First-principles data

With DFT-PBEsol, we obtain for KPrO2 (space group R-3m, #166) a magnetic moment of 0.5 μB per atom.